Simulation summary

According to HISS, cobalt on the iridium site (Co_Ir) in Sc6IrTe2 (P31m, trigonal) (1 out of 6) has a density of states N(E) averaged over approximately E_F ± 0.4 eV of 0.696 states/eV per atom.
At the MS2 level, carbon on the nitrogen site (C_N) (site 7 of 8) in ZrTa4Nb3N8 (P3m1, trigonal) (C doping level: 12.5%) shows a density of states N(E) averaged over approximately E_F ± 0.4 eV of 0.292 states/eV per atom.
According to SCAN, HfBi2Sb (Cmc2_1, orthorhombic) has a density of states N(E) averaged over approximately E_F ± 0.4 eV of 0.480 states/eV per atom.
According to HSE06, Sr2Ca2Au (C2/m, monoclinic) has a density of states N(E) averaged over approximately E_F ± 0.4 eV of 0.821 states/eV per atom.
At the MS-PBEl level, CdAuIn (F-43m, cubic) shows a density of states N(E) averaged over approximately E_F ± 0.4 eV of 0.332 states/eV per atom.
At the optB88-vdW level, γ-molybdenum monocarbide shows a density of states N(E) averaged over approximately E_F ± 0.4 eV of 0.236 states/eV per atom.
According to PBEsol, a neutral hydrogen interstitial defect (H_i) in NiCu15 (P-6m2, hexagonal) (48-site supercell) has a density of states N(E) averaged over approximately E_F ± 0.4 eV of 0.350 states/eV per atom.
At the r2SCAN level, a neutral barium vacancy (V_Ba) (next to 4 Au and 3 Cu) in Ba2AuCu (Pmc2_1, orthorhombic) (32-site supercell) shows a density of states N(E) averaged over approximately E_F ± 0.4 eV of 0.648 states/eV per atom.
At the PBEsol level, a substitutional niobium impurity (Nb_Al) in hcp aluminum (Nb doping level: 2.08%) (remark: doubtful: the k-mesh, or the interpolation on it, may be too coarse) shows a density of states N(E) averaged over approximately E_F ± 0.4 eV of 0.414 states/eV per atom.
According to HSE03, iodine on the selenium site (I_Se) (site 6 of 6) in Hf4SSe6Te (P3m1, trigonal) (1 out of 24) has a density of states N(E) averaged over approximately E_F ± 0.4 eV of 0.190 states/eV per atom.
According to LDA, YRh2PtB (P2/m, monoclinic) has a density of states N(E) averaged over approximately E_F ± 0.4 eV of 0.154 states/eV per atom.
At the SOGGA11 level, Cd substituting for Zn (site 1 of 5) in IrZn15 (P-6m2) (1 in 45) shows a density of states N(E) averaged over approximately E_F ± 0.4 eV of 0.229 states/eV per atom.
At the rev-vdW-DF2 level, Ag3In4Sn (P3m1, trigonal) (remark: doubtful) shows a density of states N(E) averaged over approximately E_F ± 0.4 eV of 0.376 states/eV per atom.
At the LDA (VWN)+SOC level, Pd2AgAuSb8 (I4/mmm, tetragonal) shows a density of states N(E) averaged over approximately E_F ± 0.4 eV of 0.401 states/eV per atom.
According to LDA, InAl5 (P4/mmm) has a density of states N(E) averaged over approximately E_F ± 0.4 eV of 0.444 states/eV per atom.
At the HSE06 level, LaCuNiGe2 (Cmme, orthorhombic) shows a density of states N(E) averaged over approximately E_F ± 0.4 eV of 0.320 states/eV per atom.